{"formula": "bare Si(100) slab with p(2×2) dimer buckling", "case": "intact adsorbed BCl3, areal coverage of 0.85 per square nanometer", "xc": "r²SCAN on r²SCAN+rVV10 geometries", "remark": "at best metastable, as a reacted form is lower", "ΔE_vac (adsorbate-covered minus adsorbate-free surface) [eV]": 0.95}
{"formula": "interstitial O₂ in low-density a-InGaZnO₄ (5.24 g/cm³)", "case": "site: beside a void, form at q = 0: triplet O₂, metal bonds: none on either O, EC − EF = 0 eV, reference: O₂(g)", "xc": "HSE", "remark": "a learned potential made the glass; not checked against measurements, and a related check on crystals missed; without dispersion; one site in one model", "energy of formation for charge state 0 [eV]": 0.18, "energy of formation for charge state -1 [eV]": -0.23, "energy of formation for charge state -2 [eV]": -0.49}
{"formula": "β-phase Si₃N₄ (0001) surface with areal densities of 6.0 NH₂/nm² and 6.0 NH/nm²", "case": "band of the O-C stretch of CH3 bonded to O (3 modes per cell) at the reacting site after the step N-H* + Hf(OMe)4 → N-Hf(OMe)3* + MeOH, cell covering 1.5 square nanometres", "xc": "r²SCAN+rVV10", "remark": "such values missed their lab check in r2SCAN+rVV10; the product may have lower forms", "intensity-weighted mean harmonic frequency [cm^-1]": 1118}
{"formula": "gas-phase reaction Hf(SiH3)(OMe)3 → Hf(OMe)3 + SiH3", "xc": "PBE0-D3(BJ)", "R(Hf-Si_LG) in the reactant, LG = leaving group [angstrom]": 2.744, "total Mayer-Wiberg bond order to the leaving ligand": 0.84, "relaxed bond stiffness (inverse compliance) of the bond being cleaved [N/m]": 109, "Bader charge of the leaving ligand in the reactant [e]": -0.49, "bond snapping energy (electronic, unrelaxed fragments) [kJ/mol]": 295}
{"formula": "gaseous HfEt(NMe2)3⁺", "case": "doublet, rearranged, cation of: tris(dimethylamido)(ethyl)hafnium", "xc": "ωB97X-D3(BJ)", "stockholder (Hirshfeld) charge on Hf [e]": 0.71, "spin population (Hirshfeld) of the hafnium atom": -0.01}
{"formula": "hydrogenated amorphous silicon carbonitride (a-SiCN:H, 39 at.% H, Si₃₆N₂₂C₂₈H₅₄ cell)", "case": "reaction Si-H + HBr → Si-Br + H2 of one molecule with one Si-H bond, attack at Si bearing 1 H and 3 N, leaving H attached to 1 Si, one 1.47 Å bond chosen as representative", "xc": "r²SCAN on r²SCAN+rVV10 geometries", "remark": "barely checked against measurements; the glass is a bond-switching model; probably about 0.2 eV too low, to judge by coupled cluster on molecules", "transition-state energy relative to the gas-phase molecule and pristine glass [eV]": 1.21, "Ea (from the molecule's lowest state next to the bond) [eV]": 1.46}
{"formula": "4H-CSi", "case": "C–P complex (Cᵢ–P_C), 4H polytype, charge +1, on the C site with 4 Si at 1.89 Å, atom: Si with 3 C at 1.85 to 1.87 Å and 1 P at 2.28 Å, 2.3 Å from the defect", "xc": "r²SCAN", "ground-state partial charge on silicon from Bader analysis [e]": 2.62, "Δq_Bader(Si) relative to the pristine bulk [e]": -0.12}
{"formula": "trisilylamine adsorbed on fluorinated β-Ga2O3(010), with 2.9 terminal F and 8.7 bridging F per nm²", "case": "coverage 0.73 per nm², intact", "xc": "r²SCAN+rVV10", "remark": "the surface is metastable, as it has a lower form; at best metastable, as a reacted form is lower in r2SCAN+rVV10", "length of the shortest adsorbate-to-surface H-Ga bond [angstrom]": 1.78, "largest Δr(Si–H) upon adsorption [angstrom]": 0.061, "largest Δr(Si–N) upon adsorption [angstrom]": 0.027}
{"formula": "L12 Al₃Sc", "sg": "Pm-3m", "case": "(110) single crystal, in-plane transport perpendicular to [001], fully diffuse surface scattering (p = 0)", "xc": "r²SCAN + a Boltzmann size-effect model", "remark": "not checked against measurements; its bulk resistivity comes from a calculation that missed its lab check", "295 K resistivity of a square nanowire, 5 nm × 5 nm cross-section [μΩ-cm]": 27.3, "295 K resistivity of a square nanowire, 10 nm × 10 nm cross-section [μΩ-cm]": 17.1, "295 K resistivity of a square nanowire, 20 nm × 20 nm cross-section [μΩ-cm]": 11.8}
{"formula": "a-SiO₂", "case": "reaction Si-O + HCl → Si-Cl + H-O of one molecule with one Si-O bond, for one 1.62 Å Si–O bond chosen for its low-energy transition state, attacked Si coordinated by 4 O, leaving O by 2 Si, Si–O–Si angle 128°", "xc": "PBE0-D3(BJ) on r²SCAN+rVV10 geometries", "remark": "not checked against measurements; a learned potential made the glass", "ΔE(free molecule + empty glass → pre-reaction complex) [eV]": -0.30}
{"formula": "clean (110) surface of tantalum", "case": "C atom (in C8H10O2Ru; bonded to 3 H and C; one of 2 alike) of the adsorbed product of the step Ru(dmbd)(CO)3 → Ru(dmbd)(CO)2* + CO* (dmbd = 2,3-dimethylbutadiene), areal coverage of 0.81 per square nanometer", "xc": "r²SCAN ΔSCF on r²SCAN+rVV10 geometries", "remark": "not checked against measurements; the product may have lower forms; a charge-transfer final state, so the main line may lie higher", "core-level C 1s binding-energy shift (relative to C bonded to 3 H and C in gaseous Ru(dmbd)(CO)3, after adding the adsorbate-free surface's work function) [eV]": -0.97, "final-state (screening) part of the C 1s shift (relative to C bonded to 3 H and C in gaseous Ru(dmbd)(CO)3, after adding the adsorbate-free surface's work function) [eV]": -1.62}
{"formula": "hydroxylated monoclinic ZrO₂ (-111) facet with 4.5 μ-OH groups per nm²", "case": "Si atom (in C4H12NSi; bonded to 2 H and N, and to O of the surface) of the adsorbed product of the step O-H* + SiH2(NEt2)2 → O-SiH2(NEt2)* + HNEt2, areal coverage of 0.75 per square nanometer", "xc": "r²SCAN on r²SCAN+rVV10 geometries", "remark": "the product may have lower forms", "Bader effective charge of silicon in the ground state [e]": 2.88, "Bader charge on Si in the core-hole state, including the charge of the hole [e]": 2.46, "number of electrons gained by the adsorbate on core-hole formation from Bader analysis, which overestimates the charge transfer": 0.30}
{"formula": "Mo-terminated A15 Mo3Si(001) / 2.8 O atoms per nm² / Mo2Si-terminated A15 Mo3Si(001) junction", "case": "listed in order from bottom to top, close-packed rows aligned in plane", "xc": "LAK + Landauer transport", "remark": "the same calculation in r2SCAN missed its lab check on sharp joins of pure metals; an idealized interface", "RA product [fΩ m²]": 0.646, "mean electron reflectivity [%]": 34.6, "Landauer G/A [×10¹⁵ S/m²]": 0.5354}
{"formula": "cubic AsB", "case": "B monovacancy, net magnetization 1 μB (q = -2), 0 μB (q = -3)", "xc": "HISS", "remark": "such barriers missed their lab check, and real ones can be far lower", "classical electron capture barrier at charge -2 from the configuration coordinate diagram [eV]": 0.14, "activation barrier for capture of an electron at charge -2, Marcus model [eV]": 0.12}
{"formula": "the reaction CH2C(C)CC(CH)CH2* → CH2C(C)CC(CH)CH* + H* on Ru(10-15)", "xc": "rev-vdW-DF2", "remark": "this method missed its lab check", "reaction barrier measured from the adsorbed reactant [eV]": 1.01}
{"formula": "reaction of HF(aq) with the low-k SiOCH model cluster Si(CH₃)(OH)₂-OSi(OH)₃ that cleaves the Si–O bond", "case": "1 M etchant, 3 more waters treated explicitly, associative channel", "xc": "r²SCAN-D4/SMD//B3LYP-D4", "remark": "this method missed its lab check", "Gibbs free energy of the reactant complex relative to the separated reactants at 25 °C [kJ/mol]": 4.7, "Gibbs free energy of the first transition state (Si-F bond formation) relative to the separated reactants at 25 °C [kJ/mol]": 64.4, "Gibbs free energy change for forming the intermediate adduct from the separated reactants at 25 °C [kJ/mol]": 45.7, "ΔG(TS2, Si–O cleavage + H transfer) vs. separated reactants at 25 °C [kJ/mol]": 46.3, "ΔGPC relative to isolated reactants (T = 25 °C) [kJ/mol]": 1.0}
{"formula": "polar orthorhombic (Pca21) HfO₂ with Co on 6.25% of the cation sites and compensating vacancies on 3.12% of the O sites", "case": "fully relaxed, one Hf₃₀Co₂O₆₂ SQS, uniform switching through the tetragonal P4_2/nmc structure", "xc": "r²SCAN+rVV10", "mean anion displacement relative to the cations [angstrom]": 0.509, "path-averaged effective charge of an anion [e]": -1.94}
{"formula": "NiAl", "sg": "Pm-3m", "case": "C-C pair (C off-centre on a vacant Ni site), CsCl type structure, 108-site supercell, 3.62 Å apart, on lattice sites 4.96 Å apart, sharing 1 host neighbour, each C beside 1 Ni and 4 Al", "xc": "RPBE on rescaled r²SCAN geometries", "remark": "not checked against measurements; the lone C has another site of nearly the same energy; may include binding to the vacancy beside C", "pair binding energy (positive when binding is favorable) [eV]": 0.008}
{"formula": "dissociation of Al(CH₃CH(CH₂)CH₃)2(Cp)* into Al(CH₃CH(CH₂)CH₃)(Cp)* and CH₃CH(CH₂)CH₃* on Al/Co-terminated CoAl(110)", "xc": "optB88-vdW//rev-vdW-DF2", "remark": "the same calculation in rev-vdW-DF2 missed its lab check", "reaction barrier measured from the adsorbed reactant [eV]": 0.41, "apparent activation barrier, referenced to the gas-phase reactant [eV]": -2.39}
{"formula": "gaseous Al(iBu)3", "case": "name: triisobutylaluminium (TIBA)", "xc": "ωB97M-V//ωB97X-D3(BJ)", "cation energy change on optimisation from the neutral molecule's geometry [eV]": -0.86}
{"formula": "polar orthorhombic (Pca21) Hf0.5Zr0.5O2 with Nb on 12.5% of the cation sites and N on 6.25% of the anion sites", "case": "stress-free, one quasi-random Hf14Zr14Nb4O60N4 cell, lowest unconstrained path found for polarization reversal in 32 formula units", "xc": "HSE06 on r²SCAN+rVV10 geometries", "calculated electronic band gap (at the transition state) [eV]": 3.91}
{"formula": "amorphous mixed oxide of indium, gallium and zinc in the atomic proportions 3:1:1", "case": "O atom (bonded to 2 In, 1 Ga and 1 Zn; 2.73 Å from the defect) at an O vacancy holding one H (charge -1; as H on metal; the missing O was bonded to 2 In and 1 Zn; nearest metals In at 1.6 Å, In at 2.1 Å, In at 2.2 Å, Zn at 2.6 Å and Zn at 3.1 Å)", "xc": "HSE06 on r²SCAN geometries", "remark": "such values missed their lab check; a learned potential made the glass; it may ionize in a larger cell; metals trap two of the electrons, and in HSE06 such forms are almost never as stable as charge +1", "¹⁷O quadrupolar coupling constant C_Q [MHz]": -2.28}
{"formula": "the reaction Ti(NH3)I2* → Ti(NH3)I* + I* on N/Ti-terminated TiN(100)", "xc": "RPBE//rev-vdW-DF2", "remark": "the top lies below the separated reactants or products", "reaction barrier measured from the adsorbed reactant [eV]": 0.50}
{"formula": "neutral N atom interacting with a neutral Hg atom in vacuum", "case": "lowest state found, referenced to the free atoms", "xc": "scalar-relativistic Hartree-Fock", "remark": "not checked against measurements", "interaction energy at a separation of 0.2 Å [eV]": 8791.0, "interaction energy at a separation of 0.25 Å [eV]": 5453.0, "interaction energy at a separation of 0.3 Å [eV]": 3555.9, "interaction energy at a separation of 0.35 Å [eV]": 2391.8, "interaction energy at a separation of 0.4 Å [eV]": 1669.2, "interaction energy at a separation of 0.45 Å [eV]": 1202.6}